With PBE+U, we obtain for CrCoNa2O4 (C2/c, No. 15) a maximum spin magnetic moment on a single atom of 2.920 μB.

With r²SCAN, we obtain for Na2VP2O8 (P4bm) a maximum spin magnetic moment on a single atom of 1.050 μB.

Calculations on Li2Y2Mn3O10 (I4/mmm) with r²SCAN yield a maximum spin magnetic moment on a single atom of 2.820 μB.

Calculations on V2TiLiO6 (Cm, No. 8) (-0.8% biaxial strain in the (100) plane) with GGA-PBEsol yield a maximum spin magnetic moment on a single atom of 1.404 μB, a strain-induced change in total energy of -0.146 meV per atom and an average of the two in-plane principal stresses (tension taken as positive) of 0.161 GPa.

Calculations on FeY2NaO6 (R-3, No. 148) with GGA-PBEsol yield a maximum spin magnetic moment on a single atom of 2.374 μB.

With r²SCAN, we obtain for rutile MnF2 (P4_2/mnm, No. 136) a maximum spin magnetic moment on a single atom of 4.604 μB. Experimentally, it has an ordered moment of 5 μB (rutile, for Mn).

Calculations on V2Sr3BaO8 (Cm, No. 8) with PBE+U yield a maximum spin magnetic moment on a single atom of 0.970 μB.

With DFT-LDA, we obtain for Mn2HgSeTe2 (P3m1, No. 156) (remark: not the ground state) a maximum spin magnetic moment on a single atom of 4.123 μB.